First-principles data

HSE06 on r²SCAN geometries run on amorphous InGaZnO4 with a low mass density of 5.53 g cm⁻³, Zn atom (bonded to 4 O at 1.89 to 2.03 Å), sample 8, generated by quenching, no defect introduced (remark: such values missed their lab check; a learned potential made the glass; the sign means little, as η is near 1) finished: ⁶⁷Zn quadrupole coupling constant (C_Q) = 17.1 MHz